Computed values

Task: estimate the HSE06 on r2SCAN geometries result for a Ga atom (bonded to 5 O at 1.85 to 2.23 Å) in non-crystalline In–Ga–Zn oxide with [In]:[Ga]:[Zn] = 2:3:1 (undefected host, quenched structure no. 6) (remark: such values missed their lab check; a learned potential made the glass).
Answer: nuclear quadrupole coupling constant C_Q of ⁷¹Ga -21.5 MHz

Task: estimate the LAK on r2SCAN geometries result for a Ga atom (bonded to 4 O; 2.95 Å from the defect) at an O vacancy (charge +2; the missing O was bonded to 2 In, 1 Ga and 1 Zn; nearest metals Zn at 2.2 Å, In at 2.3 Å, In at 2.3 Å, Ga at 2.9 Å and Ga at 3.2 Å) in non-crystalline In–Ga–Zn oxide with [In]:[Ga]:[Zn] = 1:3:2 (remark: such values missed their lab check; a learned potential made the glass).
Answer: nuclear quadrupole coupling constant C_Q of ⁷¹Ga 43.3 MHz

Task: estimate the HSE06 on r2SCAN geometries result for a Ga atom (bonded to 5 O; 3.20 Å from the defect) at an O vacancy (charge +2; the missing O was bonded to 3 Ga; nearest metals Ga at 1.8 Å, Ga at 2.0 Å, Ga at 2.4 Å, Ga at 3.2 Å and Ga at 3.2 Å) in amorphous oxide of Ga and Zn in the atomic ratio 5:1 (remark: such values missed their lab check; a learned potential made the glass).
Answer: nuclear quadrupole coupling constant C_Q of ⁷¹Ga -19.1 MHz

Task: estimate the LAK on r2SCAN geometries result for a Ga atom (bonded to 5 O; 3.85 Å from the defect) at interstitial H (charge +1; as a hydroxyl; nearest metals In at 2.5 Å, In at 2.6 Å, In at 2.6 Å, In at 2.7 Å and Ga at 2.8 Å) in non-crystalline In–Ga–Zn oxide with [In]:[Ga]:[Zn] = 4:1:1 (remark: such values missed their lab check; a learned potential made the glass; the sign means little, as η is near 1).
Answer: nuclear quadrupole coupling constant C_Q of ⁷¹Ga -11.9 MHz

Task: estimate the HSE06 on r2SCAN geometries result for a Ga atom (neighbours O at 1.89, 1.90, 1.94, 2.03, 2.14 and 2.35 Å; nearest metal Ga at 2.84 Å; 2.49 Å from the defect) at interstitial H (charge +1; as a hydroxyl; nearest metals Ga at 2.3 Å, Ga at 2.5 Å, Ga at 2.5 Å, Ga at 2.7 Å and Ga at 3.2 Å) in amorphous oxide of In and Ga in the atomic ratio 1:5 (remark: such values missed their lab check; a learned potential made the glass).
Answer: nuclear quadrupole coupling constant C_Q of ⁷¹Ga -26.7 MHz and EFG asymmetry parameter η 0.42

Q: What does r²SCAN give for a Ga atom (bonded to 5 O at 1.89 to 2.01 Å) in amorphous Ga₂O₃ (a-Ga₂O₃) (undefected host, quenched structure no. 5) (remark: such values missed their lab check; a learned potential made the glass)?
A: The nuclear quadrupole coupling constant C_Q of ⁷¹Ga is 6.2 MHz and the EFG asymmetry parameter η is 0.79.

Task: estimate the LAK on r2SCAN geometries result for a Ga atom (bonded to 6 O; 2.79 Å from the defect) at interstitial H (charge +1; as a hydroxyl; nearest metals Ga at 2.5 Å, Zn at 2.6 Å, Zn at 2.7 Å, Ga at 2.8 Å and Zn at 3.0 Å) in amorphous Ga-Zn oxide (Ga:Zn = 1:2) (remark: such values missed their lab check; a learned potential made the glass; includes a lasting rearrangement of the glass).
Answer: nuclear quadrupole coupling constant C_Q of ⁷¹Ga 9.2 MHz

Q: What does HSE06 on r2SCAN geometries give for a Ga atom (bonded to 5 O; 3.58 Å from the defect) at interstitial H (charge -1; as H on metal; nearest metals Ga at 1.7 Å, Ga at 1.9 Å, In at 3.3 Å, Ga at 3.4 Å and Ga at 3.4 Å) in amorphous oxide of In and Ga in the atomic ratio 1:2 (remark: such values missed their lab check; a learned potential made the glass; usually not the lowest form at this charge)?
A: The nuclear quadrupole coupling constant C_Q of ⁷¹Ga is 20.3 MHz.

Q: What does HSE06 on r2SCAN geometries give for a Ga atom (bonded to 4 O; 3.51 Å from the defect) at an O vacancy holding two H (charge +2; as one H on metal and a hydroxyl; the missing O was bonded to 2 Ga and 1 Zn; nearest metals Ga at 1.9 Å, Ga at 1.9 Å, Ga at 3.5 Å, Zn at 3.8 Å and Ga at 3.8 Å) in amorphous oxide of Ga and Zn in the atomic ratio 1:1 (remark: such values missed their lab check; a learned potential made the glass; includes a lasting rearrangement of the glass)?
A: The nuclear quadrupole coupling constant C_Q of ⁷¹Ga is -18.5 MHz.

Task: estimate the LAK on r2SCAN geometries result for a Ga atom (bonded to 4 O; 3.74 Å from the defect) at an O vacancy (charge 0; the missing O was bonded to 1 In, 1 Ga and 1 Zn; nearest metals Ga at 1.6 Å, Zn at 1.6 Å, In at 1.9 Å, Ga at 3.5 Å and Ga at 3.6 Å) in amorphous InGaZnO4 (cooled at 3 K/ps) (remark: such values missed their lab check; a learned potential made the glass).
Answer: nuclear quadrupole coupling constant C_Q of ⁷¹Ga -25.3 MHz

Q: What does r²SCAN give for a Ga atom (bonded to 4 O at 1.79 to 1.92 Å) (the higher in coupling of 2 such) in amorphous oxide of Ga and Zn in the atomic ratio 2:1 (undefected host, quenched structure no. 7) (remark: such values missed their lab check; a learned potential made the glass; the sign means little, as η is near 1)?
A: The nuclear quadrupole coupling constant C_Q of ⁷¹Ga is -20.3 MHz and the EFG asymmetry parameter η is 0.95.

Task: estimate the HSE06 on r2SCAN geometries result for a Ga atom (bonded to 4 O; 3.76 Å from the defect) at interstitial H (charge +1; as a hydroxyl; nearest metals Ga at 2.3 Å, Ga at 2.4 Å, Zn at 2.5 Å, Zn at 2.6 Å and Ga at 3.1 Å) in non-crystalline In–Ga–Zn oxide with [In]:[Ga]:[Zn] = 1:4:1 (remark: such values missed their lab check; a learned potential made the glass).
Answer: nuclear quadrupole coupling constant C_Q of ⁷¹Ga 10.3 MHz

Task: estimate the HSE06 on r2SCAN geometries result for a Ga atom (bonded to 5 O; 3.64 Å from the defect) at an O vacancy holding one H (charge +1; as H on metal; the missing O was bonded to 1 In and 2 Ga; nearest metals Ga at 1.9 Å, In at 2.1 Å, Ga at 2.4 Å, Zn at 2.8 Å and In at 3.6 Å) in non-crystalline In–Ga–Zn oxide with [In]:[Ga]:[Zn] = 1:2:1 (remark: such values missed their lab check; a learned potential made the glass).
Answer: nuclear quadrupole coupling constant C_Q of ⁷¹Ga -11.3 MHz

Task: estimate the r²SCAN result for a Ga atom (bonded to 4 O at 1.85 to 1.89 Å) in amorphous In-Ga oxide (In:Ga = 3:1) (defect-free, quenched sample 7) (remark: such values missed their lab check; a learned potential made the glass).
Answer: nuclear quadrupole coupling constant C_Q of ⁷¹Ga -9.5 MHz and EFG asymmetry parameter η 0.63

Task: estimate the HSE06 on r2SCAN geometries result for a Ga atom (bonded to 4 O; 3.02 Å from the defect) at interstitial H (charge -1; as H on metal; nearest metals In at 1.8 Å, In at 2.2 Å, Ga at 3.0 Å, Zn at 3.6 Å and In at 3.7 Å) in non-crystalline In–Ga–Zn oxide with [In]:[Ga]:[Zn] = 3:2:1 (remark: such values missed their lab check; a learned potential made the glass; usually not the lowest form at this charge; includes a lasting rearrangement of the glass).
Answer: nuclear quadrupole coupling constant C_Q of ⁷¹Ga -23.5 MHz

Task: estimate the LAK on r2SCAN geometries result for a Ga atom (bonded to 4 O; 3.28 Å from the defect) at an O vacancy holding two H (charge 0; as two H on metals; the missing O was bonded to 1 In and 2 Zn; nearest metals Zn at 2.0 Å, In at 2.0 Å, Zn at 2.3 Å, In at 3.2 Å and Ga at 3.5 Å) in amorphous In-Ga-Zn oxide (In:Ga:Zn = 3:1:2) (remark: such values missed their lab check; a learned potential made the glass).
Answer: nuclear quadrupole coupling constant C_Q of ⁷¹Ga 19.6 MHz

Q: What does HSE06 on r2SCAN geometries give for a Ga atom (bonded to 4 O at 1.83 to 1.91 Å) in amorphous In-Ga-Zn oxide (In:Ga:Zn = 2:1:3) (defect-free, quenched sample 3) (remark: such values missed their lab check; a learned potential made the glass)?
A: The nuclear quadrupole coupling constant C_Q of ⁷¹Ga is 11.9 MHz.

Task: estimate the r²SCAN result for a Ga atom (with a share of the trapped electrons; neighbours O at 1.89, 1.92 and 1.92 Å; nearest metal Zn at 2.57 Å; 1.57 Å from the defect) at an O vacancy (charge 0; the missing O was bonded to 1 In, 1 Ga and 2 Zn; nearest metals Ga at 1.6 Å, Zn at 1.7 Å, In at 2.1 Å, Zn at 2.6 Å and Ga at 3.3 Å) in amorphous In-Ga-Zn oxide (In:Ga:Zn = 1:1:4) (remark: such values missed their lab check; a learned potential made the glass).
Answer: nuclear quadrupole coupling constant C_Q of ⁷¹Ga -12.5 MHz and EFG asymmetry parameter η 0.22

Task: estimate the HSE06 on r2SCAN geometries result for a Ga atom (bonded to 4 O; 3.43 Å from the defect) at an O vacancy holding two H (charge +2; as one H on metal and a hydroxyl; the missing O was bonded to 3 Ga; nearest metals Ga at 1.9 Å, Ga at 2.0 Å, Ga at 2.4 Å, In at 3.3 Å and Ga at 3.3 Å) in amorphous oxide of In and Ga in the atomic ratio 1:1 (remark: such values missed their lab check; a learned potential made the glass; the sign means little, as η is near 1).
Answer: nuclear quadrupole coupling constant C_Q of ⁷¹Ga -22.3 MHz

Q: What does HSE06 on r2SCAN geometries give for a Ga atom (bonded to 4 O; 3.80 Å from the defect) at an O vacancy (charge +2; the missing O was bonded to 1 Ga and 2 Zn; nearest metals Zn at 1.8 Å, Ga at 2.4 Å, Zn at 2.5 Å, Zn at 2.7 Å and Ga at 2.8 Å) in non-crystalline In–Ga–Zn oxide with [In]:[Ga]:[Zn] = 1:3:6 (remark: such values missed their lab check; a learned potential made the glass; includes a lasting rearrangement of the glass)?
A: The nuclear quadrupole coupling constant C_Q of ⁷¹Ga is 16.5 MHz.

Task: estimate the LAK on r2SCAN geometries result for a Ga atom (neighbours O at 1.82, 1.86, 1.86 and 1.90 Å; nearest metal Ga at 2.90 Å; 3.57 Å from the defect) at interstitial H (charge +1; as a hydroxyl; nearest metals In at 2.5 Å, Ga at 2.6 Å, In at 2.6 Å, Ga at 2.8 Å and In at 2.8 Å) in amorphous oxide of In and Ga in the atomic ratio 2:1 (remark: such values missed their lab check; a learned potential made the glass).
Answer: nuclear quadrupole coupling constant C_Q of ⁷¹Ga 16.8 MHz and EFG asymmetry parameter η 0.85